DFT results

WSe2, recoiling Se atom, 2H polytype, bonded to 3 W, 150-atom cell at 0 K, at r2SCAN+rVV10's lattice, kicked about 3° off the line of one of its bonds, away from that neighbour, 98° from pointing at a bonded neighbour, 133° from the c axis, on a line that passes 2.3 Å from the Se atom 3.0 Å ahead by r2SCAN molecular dynamics (remark: not checked against measurements) => displacement threshold T_d for residual damage of any type 10.4 eV, threshold displacement energy for Frenkel pair formation (not necessarily involving the struck atom) 10.4 eV